DFT results

PtHfTe4 (space group C2/m, No. 12)
functional: rev-vdW-DF2
electronic density of states near the Fermi level (within about 0.2 eV): 0.412 states/eV per atom

GaIr3La2Si4 (space group P-4m2, No. 115), at 1.5 GPa
functional: LDA
electronic density of states near the Fermi level (within about 0.2 eV): 0.651 states/eV per atom

FeLaCN (space group P4/nmm, No. 129), at 20 GPa
functional: r2SCAN
electronic density of states near the Fermi level (within about 0.2 eV): 0.358 states/eV per atom

Ga3CoTi4 (space group P4/mmm, No. 123)
functional: r²SCAN+rVV10
electronic density of states near the Fermi level (within about 0.2 eV): 0.774 states/eV per atom

Cr2La2CSi2 (space group I4/mmm, No. 139), at 2 GPa
functional: LDA
electronic density of states near the Fermi level (within about 0.2 eV): 0.906 states/eV per atom

Au4Pt (space group Immm, No. 71)
functional: MS0
electronic density of states near the Fermi level (within about 0.2 eV): 0.390 states/eV per atom

K2VCl5Br (space group I4mm)
functional: vdW-DF2
electronic density of states near the Fermi level (within about 0.2 eV): 0.677 states/eV per atom
spin polarisation near the Fermi level: 100 %
highest spin magnetic moment among all atomic sites: 1.050 μ_B

Bi4Sb3Se (space group Pm)
functional: HSE06
remark: doubtful: it relaxed to a cell whose proportions differ from the given one's by over 8%
electronic density of states near the Fermi level (within about 0.2 eV): 0.344 states/eV per atom

RbAuF4 (space group P4/mmm), at 2.5 GPa
functional: r²SCAN+D3(BJ)
electronic density of states near the Fermi level (within about 0.2 eV): 0.151 states/eV per atom

CuZr3As (space group Cmcm, No. 63)
functional: r2SCAN
remark: doubtful: it relaxed to a cell whose proportions differ from the given one's by over 8%
electronic density of states near the Fermi level (within about 0.2 eV): 0.905 states/eV per atom
VRH shear modulus G: 33.21 GPa
E_VRH: 90.63 GPa
Poisson's ratio from the Hill-averaged bulk and shear moduli: 0.364
polycrystalline longitudinal elastic wave velocity vl: 4.837 km/s
transverse sound velocity vt of the polycrystalline aggregate: 2.235 km/s

rock-salt LaSb (space group Fm-3m)
functional: PBEsol
electronic density of states near the Fermi level (within about 0.2 eV): 0.155 states/eV per atom
mean carrier speed at the Fermi energy: 4.988 10⁵ m/s

BiTaMg (space group P4/nmm, No. 129), on the lattice of MgHfBi
functional: LDA
electronic density of states near the Fermi level (within about 0.2 eV): 0.814 states/eV per atom

Ag2Pt5V (space group I4/mmm, No. 139)
functional: HSEsol
electronic density of states near the Fermi level (within about 0.2 eV): 0.647 states/eV per atom

LiAgSc2 (space group Cmcm, No. 63)
functional: PBEsol
electronic density of states near the Fermi level (within about 0.2 eV): 1.086 states/eV per atom

W2ZrNbC4 (space group P2/m, No. 10)
functional: OFR2
electronic density of states near the Fermi level (within about 0.2 eV): 0.357 states/eV per atom

ordered In0.5Al0.5S (space group R-3m, No. 166)
functional: WC
electronic density of states near the Fermi level (within about 0.2 eV): 0.096 states/eV per atom

GaWCl6 (space group F-43m, No. 216)
functional: vdW-DF3-opt1
electronic density of states near the Fermi level (within about 0.2 eV): 0.859 states/eV per atom

NiMo3Zr2 (space group R-3m, No. 166)
functional: rVV10
electronic density of states near the Fermi level (within about 0.2 eV): 1.154 states/eV per atom

ordered HfVSi0.5Ge0.5 (space group I4mm, No. 107)
functional: SCAN
electronic density of states near the Fermi level (within about 0.2 eV): 0.470 states/eV per atom

Sn6CuPd (space group P-1, No. 2)
functional: SOGGA
electronic density of states near the Fermi level (within about 0.2 eV): 0.410 states/eV per atom

CoFeTaTi (space group F-43m, No. 216), -2% biaxial strain in the (001) plane
functional: mBEEF
electronic density of states near the Fermi level (within about 0.2 eV): 0.627 states/eV per atom
mean carrier speed at the Fermi energy: 3.486 10⁵ m/s
spin polarisation near the Fermi level: 54.53 %
highest spin magnetic moment among all atomic sites: 1.371 μ_B
E_strained − E_unstrained: 12.53 meV atom⁻¹
average in-plane stress (σxx + σyy)/2 (tensile > 0): -6.808 GPa

Al5W (space group R32, No. 155), +1% biaxial strain in the (10-10) plane
functional: r2SCAN
electronic density of states near the Fermi level (within about 0.2 eV): 0.257 states/eV per atom
E_strained − E_unstrained: 2.858 meV atom⁻¹
average in-plane stress (σxx + σyy)/2 (tensile > 0): 3.034 GPa

Co4Cu3 (space group I4/mmm), on the lattice of Co4Pd3
functional: PBEsol
electronic density of states near the Fermi level (within about 0.2 eV): 0.888 states/eV per atom
spin polarisation near the Fermi level: -59.47 %
highest spin magnetic moment among all atomic sites: 1.645 μ_B

Zr2NbSi2 (space group P4/mbm), -2.4% uniaxial strain along [110]
functional: r2SCAN
electronic density of states near the Fermi level (within about 0.2 eV): 0.387 states/eV per atom
E_strained − E_unstrained: 8.970 meV atom⁻¹
tension-positive uniaxial stress: -6.624 GPa